DFT results

formula & symmetry & method & remark & energy of mixing from Pd3Cd and Pd3Al in the Pm-3m structure [meV/atom] \\
\hline
CdAl$_{3}$Pd$_{12}$ & Im$\bar{3}$m, cubic & LAK & doubtful: it includes the strain energy of another functional's geometry & 5.352 \\
CdAlPd$_{6}$ & P4/mmm, tetragonal & PET-OMat-S (machine-learned potential) & doubtful: the cell and its end members may not have kept one structure & 5.156 \\